Calculated properties

amorphous Si₃N₄ functionalized with NH₂ (4.3/nm²) and NH (4.3/nm²), etch step (*N)2(*NH)Si(NH2) + HF(g) → (*N)2(*NH)SiF + NH3(g) (HF replacing NH2, with a neighbouring group of the surface as the proton's relay), at the Si atom initially coordinated to four N atoms at 1.71, 1.71, 1.81 and 1.85 Å, breaking the 1.71 Å bond, 1.16 nm² supercell
functional: r²SCAN+rVV10
remark: one patch of a glass that a learned potential made; one site of one small amorphous model; the surface is metastable, as it has a lower form
calculated thin-slab bandgap (before the etch step, surface states included): 3.74 eV

the reaction CH3OH* → CH3* + OH* on Al/Ni-terminated NiAl(110)
functional: harmonic transition-state theory on RPBE//rev-vdW-DF2
remark: a structure isn't fully relaxed
log10 of the forward rate constant in s⁻¹ at 200 °C: 0.6
log10 of the forward rate constant in s⁻¹ at 300 °C: 3.0
log10 of the forward rate constant in s⁻¹ at 400 °C: 4.7
log10 of the backward rate constant in site⁻¹ s⁻¹ at 300 °C and unit coverages: 1.8
log10 of the reactive sticking probability at 300 °C: -11.6

reaction Ir(cyclo[CCH2CH2CHCHCH2CH2CH])(EtCp)* → Ir(EtCp)* + cyclo[CCH2CH2CHCHCH2CH2CH]* on Ir(211)
functional: RPBE//rev-vdW-DF2
remark: the barrier may be far too high, as the path may not begin at the reactant's lowest pose; only an estimate, as no saddle converged
activation energy (Ea) relative to the adsorbed reactant state: 1.44 eV

monoclinic (P21/c) ZrO2 with Si on 6.25% of the cation sites, clamped to the polar phase's (001) plane at -3% biaxial strain, in its own lowest orientation, one quasi-random Zr30Si2O64 cell
functional: r²SCAN+rVV10
average Bader charge of Si: 3.30 e
average Bader charge of Zr: 2.67 e
average Bader charge of O: -1.36 e

the reaction SiCl3I* → SiCl3* + I* on Si-terminated PtSi(011) (axes b < a < c)
functional: RPBE//rev-vdW-DF2
remark: not checked against measurements
ΔrE for separately adsorbed species: -1.51 eV

undercoordinated Si atom (two bonds to O, one to Si, one dangling) near the boundary between SiO₂ and the (110) surface of Si₀.₇₅Ge₀.₂₅ strained to a Si substrate, 1.4 Å into the amorphous SiO2 from interface 1, total charge 0, reaction: Si• + H2O → Si-OH + H
functional: r2SCAN
remark: one path at one site in one model; the released atom ends up bonded, not free; an end point may not be fully relaxed; more than one step, with one saddle converged; the path dips below its start; only H's modes are counted; not checked against measurements
ΔE_ZPE‡ (forward, H): -0.227 eV
ΔZPE of the forward barrier for D: -0.160 eV
ΔZPE of the reverse barrier with hydrogen: -0.054 eV
ΔE_ZPE,rev (D): -0.038 eV
ZPE(final state) − ZPE(initial state), H isotope: -0.172 eV
reaction-energy shift from zero-point motion for ²H: -0.122 eV

bare Cu(111) surface, reaction [C5H4N]* + Hf(NMe2)4 → NMe2* + [C5H4N]Hf(NMe2)3* (Hf(NMe2)4 = tetrakis(dimethylamido)hafnium) at a full inhibitor layer of pyridine (bound by pyridine → C5H4N* + ½ H2; 4.7 per nm²), 1.48 nm² surface unit cell
functional: optB88-vdW//r²SCAN+rVV10
remark: not checked against measurements; a surface atom is drawn up, over an unknown barrier; from a constrained structure, not a true saddle
apparent activation energy relative to the separated reactants: 1.63 eV
activation barrier relative to the adsorbed state: 2.45 eV

Ca + Y system (two neutral atoms in free space), most stable electronic state found, E = 0 for the dissociated atoms
functional: scalar-relativistic PBE0
remark: not checked against measurements
interaction potential at an internuclear distance of 0.6 Å: 812.8 eV
interaction potential at an internuclear distance of 0.7 Å: 506.0 eV
interaction potential at an internuclear distance of 0.8 Å: 322.8 eV
interaction potential at an internuclear distance of 0.9 Å: 207.1 eV
interaction potential at an internuclear distance of 1 Å: 136.1 eV
interaction potential at an internuclear distance of 1.1 Å: 91.65 eV

otherwise H-covered Si(001) with a (2×1) reconstruction, reaction SiHCl(g) → SiHCl* (addition to dangling bonds; the Si atom bridges the two sites) at the two atoms of one dimer (bare Si and bare Si), surface cell area 2.36 nm²
functional: r²SCAN+rVV10
remark: this method missed its lab check on barriers; no saddle was found; the barrier from the intact adsorbed state is unknown
E_act, measured from the start of the reaction coordinate: 0.00 eV

Hf + Os system (two neutral atoms in free space), lowest electronic state obtained, classical binary collision, repulsive part of the potential only, energy in the centre-of-mass frame
functional: scalar-relativistic ωB97M-V
remark: not checked against measurements
elastic momentum-transfer cross section Qm at 100 eV: 4.95 Å²
elastic momentum-transfer cross section Qm at 300 eV: 3.43 Å²
elastic momentum-transfer cross section Qm at 1000 eV: 2.11 Å²
elastic momentum-transfer cross section Qm at 3000 eV: 1.26 Å²

Hf₀.₅Zr₀.₅O₂ in the polar orthorhombic Pca2_1 structure with La replacing 3.12% and Ga replacing 3.12% of the cations, charge-balanced by vacancies on 1.56% of the O sites, σ = 0, Hf₁₅Zr₁₅LaGaO₆₃ SQS (one configuration), homogeneous P reversal through Pbcm, O anions traversing the metal planes
functional: r²SCAN+rVV10
remark: this method missed its lab check; real films switch at far lower fields
intrinsic switching field from the maximum slope of the energy path, forward: 15.7 MV/cm
intrinsic coercive field from the maximum slope of the switching path, backward: 15.5 MV/cm

an isolated pair of neutral Cl and Kr atoms, lowest electronic state found, head-on collision, by centre-of-mass energy
functional: scalar-relativistic Hartree-Fock
remark: not checked against measurements
minimum interatomic separation R_min in a collision at 1000 eV: 0.531 angstrom
minimum interatomic separation R_min in a collision at 3000 eV: 0.3549 angstrom

otherwise H-covered Ge(001) with a (2×1) reconstruction, reaction Cl* + H* → HCl(g) (recombinative desorption) at neighbouring atoms of two dimers in one row (Ge-Cl and Ge-H), surface cell area 2.56 nm²
functional: HSE06-D3(BJ)//r²SCAN+rVV10 with a ωB97M-V cluster correction
remark: r2SCAN+rVV10 missed its lab check on barriers; no saddle was found
activation energy: 2.46 eV

interstitial hydrogen in amorphous InGaZnO₄ quenched at 3 K/ps, mean of the samples
functional: r2SCAN
remark: a learned potential made the glass; the activation energy is too high, to judge by measurements
long-range migration barrier from the lowest-energy site, charge state +1: 1.27 eV

CH₃NH₂* dissociation to CH₃NH* and H* on NiSi(010) with mixed Ni/Si termination (indexed with b < a < c)
functional: optB88-vdW//rev-vdW-DF2
remark: the same calculation in rev-vdW-DF2 missed its lab check
activation energy (Ea) relative to the adsorbed reactant state: 0.67 eV
energy of the activated complex relative to the reactant in the gas phase: -0.74 eV

CuAl2 in I4/mcm, Ta on Cu's site
functional: optB86b-vdW on r²SCAN geometries
remark: not checked against measurements
Ta impurity formation energy, referenced to bulk Ta and bulk Cu: 1.88 eV